{"formula": "LiInO2", "sg": "I41/amd", "xc": "SCAN", "electron band mass [m_e]": 0.30}